Simulation summary

compound  space group  case  theory  antimony isomer shift referenced to InSb [mm/s]  Sb quadrupole coupling constant [mm/s]  antimony electric field gradient (V$_{zz}$) [×10²¹ V/m²]  asymmetry parameter η of the Sb EFG tensor
Al$_{2}$SrSb$_{2}$O$_{7}$  R32  Mössbauer signal from 121Sb nuclei  r2SCAN meta-GGA  -1.88  15.15  -34.6  0.00